First-principles data

When C<sub>3</sub>Nb<sub>2</sub>Ta (space group P-62c, No. 190) is calculated with HSE12 (remark: doubtful: the cell and its end members may not have kept one structure), the formation energy referenced to the P-62m phases of TaC and NbC is -15.26 meV per atom.